DFT results

Within r²SCAN + one-dimensional multiphonon theory with HSE06 coupling, a Si-on-C antisite paired with the O interstitial in 4H-SiC (P6₃mc) (h configuration on the C sublattice, M(q = -1) = 1 μ_B, M(q = -2) = 0 μ_B) (remark: one charge is never the lowest (negative U); other routes probably dominate; such values missed their lab check badly, and real capture can be far faster) is found to have a σp (direct multiphonon, 300 K, q = -2) of 1.3e-22 cm².
Within HSE06, a vanadium substitutional on B in c-BN (charge -1, spin 3/2, about C3v symmetry, nucleus: B with 4 N at 1.50 to 1.58 Å, 2.64 Å from the atom with the most spin, mean of 3 alike) is found to have a boron-11 quadrupole coupling constant (QCC) of -0.59 MHz, a quadrupolar asymmetry parameter ηQ of 0.23, an integrated spin magnetization in the atom's Voronoi volume of 0.034 electrons, a s-orbital spin population in the atom's PAW sphere of 0.002 electrons and a Np↑ − Np↓ in the atom's PAW sphere of 0.005 electrons.
the reaction Hf(MeCp)2(CH3)* → Hf(MeCp)(CH3)* + (MeCp)* on Hf/N-terminated HfN(100) was studied in r²SCAN+rVV10//rev-vdW-DF2 (remark: the same calculation in rev-vdW-DF2 missed its lab check; DFT didn't follow the whole path), where its activation energy from the adsorbed reactant equals 0.86 eV.
A Ni substitutional on La in A-La₂O₃ (charge -1, spin 1, about C3v symmetry, nucleus: O with 1 Ni at 2.00 Å and 3 La at 2.33 Å, 2.0 Å from the atom with the most spin) was studied in PBEsol on HSE06 geometries, where its isotropic hyperfine interaction with the oxygen-17 nucleus equals -16.8 MHz, its ¹⁷O dipolar hyperfine coupling T (A∥ = a_iso + 2T) equals -9.41 MHz, its eQV_zz/h at the ¹⁷O nucleus equals -4.13 MHz and its integrated spin magnetization in the atom's Voronoi volume equals 0.118 electrons.
The etch step (*Si)SiCl3 → *SiCl + SiCl2(g) (SiCl2 leaving; once the site has reacted with 2 HCl) on Si(111) with one Cl on each top Si atom (1.15 nm² supercell) was studied in rev-vdW-DF2//r²SCAN+rVV10 (remark: r2SCAN+rVV10 missed its lab check on barriers; includes the strain of a crowded layer; its electronic state is in doubt), where its ETS − E_products(ads) equals 0.44 eV.
the reaction AlH(CH₃)* → AlH* + CH₃* on Al/Cu-terminated η2-CuAl(001) (axes b < c < a) was studied in optB88-vdW//rev-vdW-DF2 (remark: this method puts whole depositions too far uphill), where its reaction energy at infinite separation of the adsorbed species equals -0.01 eV.
An O atom (of a hydroxyl; neighbours Zn at 1.98 Å (which has 4 O), In at 2.21 Å (3 O); H at 0.980 Å; 0.98 Å from the defect) at interstitial H (charge -1; as a hydroxyl; nearest metals Zn at 2.4 Å, In at 2.5 Å, Zn at 2.6 Å, In at 2.8 Å and In at 3.1 Å) in amorphous In-Zn oxide (In:Zn = 2:1) was studied in LAK ΔSCF on r²SCAN geometries (remark: a learned potential made the glass; metals trap two of the electrons, and in HSE06 such forms are almost never as stable as charge +1; includes a lasting rearrangement of the glass; without the cell's charged background, about 0.2 eV higher per unit of positive charge), where its O 1s BE shift vs. mean O BE of the defect-free film equals 1.13 eV.
An O atom (neighbours Ga at 1.90 Å (which has 4 O), Zn at 1.97 Å (4 O), Zn at 2.03 Å (3 O), In at 2.17 Å (5 O); 2.61 Å from the defect) at an O vacancy (charge 0; the missing O was bonded to 1 Ga and 3 Zn; nearest metals Ga at 1.6 Å, Zn at 1.7 Å, Zn at 1.8 Å, Zn at 2.7 Å and Zn at 3.0 Å) in amorphous 1:3:6 indium-gallium-zinc oxide was studied in r²SCAN with a full core hole (remark: such values missed their lab check; a learned potential made the glass), where its O K-edge XAS onset shift vs. the same atom in the defect-free structure equals -0.11 eV and its centre-of-gravity shift of the O K-edge absorption spectrum with respect to the same atom in the defect-free cell equals -0.03 eV.
A Ti substitutional on Si paired with a N vacancy defect in beta-Si₃N₄ (at the N site with 3 Si neighbors (average distance 1.73 Å), spin moment 0 μB in the +3 charge state and 1 μB in the +2 charge state, with the +3 charge state in a metastable structure) was studied in HSE06 (remark: one charge is never the lowest (negative U)), where its (+3/+2) defect level above the top of the valence band equals 0.36 eV and its (+3/+2) defect level below the bottom of the conduction band equals 5.41 eV.
Within HSE06-D3(BJ)//r²SCAN+rVV10, a neutral Si atom on Ga's site in clean GaSb (110) (1.58 nm² supercell) (remark: r2SCAN+rVV10 missed its lab check; its electronic state is in doubt) is found to have an E_seg (layer 6 → top layer), negative if favorable of -0.89 eV, a segregation energy from the sixth atomic layer to the second atomic layer, negative if favourable of -0.45 eV, a segregation energy, 6th atomic layer → 3rd atomic layer (negative = favourable) of -0.30 eV and an E(layer 4) − E(layer 6) of -0.23 eV.
A Hg substitutional on Al in w-AlN (charge 0, spin 1/2, about C3v symmetry, nucleus: N with 3 Al at 1.89 Å and 1 Hg at 2.27 Å, with the most spin) was studied in r²SCAN on HSE06 geometries, where its ¹⁴N quadrupole coupling constant e²qQ/h equals 4.95 MHz and its integrated spin magnetization in the atom's Voronoi volume equals 0.490 electrons.
Within PBEsol on HSE06 geometries, an Al substitutional on Ge paired with the H interstitial in alpha-quartz GeO₂ (P3₁21) (charge +1, spin 1/2, about C1 symmetry, nucleus: O with 1 Al at 1.70 Å and 1 Ge at 1.73 Å, 2.7 Å from the atom with the most spin) (remark: HSE06, which gave the structure, may spread the hole too far) is found to have an isotropic hyperfine interaction with the oxygen-17 nucleus of -9.27 MHz, a ¹⁷O dipolar hyperfine coupling T (A∥ = a_iso + 2T) of -27.4 MHz, an eQV_zz/h at the ¹⁷O nucleus of -4.63 MHz and an integrated spin magnetization in the atom's Voronoi volume of 0.181 electrons.